## a-Al2O3 (7.2 OH/nm²), MoCl5 adsorbed on a full inhibitor layer of (dimethylamino)trimethylsilane (bound by SiMe3(NMe2) + H* → SiC3H9* + C2H7N; 2.7 per nm²), less one molecule per cell,, 1.11 nm² cell
r2SCAN+rVV10 results
remark: one patch of a glass that a learned potential made; the slab has a lower form
shortest distance from the molecule's Cl to the surface's H: 2.11 Å
shortest distance from the molecule's Mo to the surface's O: 2.12 Å
height of the precursor's Mo above the undisturbed layer's top heavy atom: -1.2 Å
net Bader charge of the adsorbed molecule: -0.20 e